We ran MS1 on P replacing C (PC) (site 4 of 6) in MoW3Nb2C6 in Pmm2 (with 8.33% phosphorus) and found that its N(E) within ~0.4 eV of EF is 0.404 states/eV per atom.

We ran DFT-PBEsol on C replacing S (CS) in CuY6Se3S2 in C2/m (1 out of 8) and found that its energy of substitution is 3.35 eV.

We ran PET-OMat-S (machine-learned potential) on GaI2 in C2 and found that its formation energy per atom is -0.59 eV per atom.

When the (010) face of La6NO5 in C2/m (5.4 Å thin film) is calculated with HSEsol (remark: doubtful: it includes the strain energy of another functional's geometry), the specific surface energy is 1.42 J/m2.

When Sb replacing Ta (SbTa) in Ta2O5 in Cmmm (1 out of 8) is calculated with DD-RSH-CAM, the theoretical widest band gap in the vicinity of the Fermi level is 4.997 eV and the theoretical electronic gap between occupied and empty levels is 4.997 eV. Experiment gives undoped Ta2O5 (phase not stated) a band gap of 4.0 eV.

We ran DFT-r2SCAN on the (001) surface of CaRu4Sn6 in I-42m (14.7 Å film) and found that its specific surface energy is 1.48 J/m2.

When Ni replacing W (NiW) in WSrO4 in C2/c (1 out of 4) is calculated with r2SCAN+rVV10, the theoretical widest band gap in the vicinity of the Fermi level is 2.421 eV and the theoretical electronic gap between occupied and empty levels is 0.459 eV.

When the (110) face of half-Heusler IrZrAs in F-43m (4.3 Å thin film) is calculated with DFT-HSE06 (remark: doubtful: it includes the strain energy of another functional's geometry), the specific surface energy is 1.82 J/m2.

We ran DFT-HSE06 on the (101) surface of Mg2NbPd3 in P4/mmm (14.1 Å film) and found that its theoretical band-gap energy is 0.00 eV.

We ran DFT-HSE06 on the (100) face of MoTa3 in Pmma (11.5 Å thin film) and found that its N(E) within ~0.2 eV of EF is 0.812 states/eV per atom.

When neutral He in an interstitial position (He_{i}) in Sn3Ca4GeN8 in R-3m (32-atom supercell, referenced to the pure elements) is calculated with DFT-HSE06 (remark: doubtful: it includes the strain energy of another functional's geometry), the ΔEf is 2.19 eV.

We ran DFT-r2SCAN on the (110) face of Ir4Sc5Mg in P4/mmm (8.9 Å thin film) and found that its work function φ is 3.94 eV.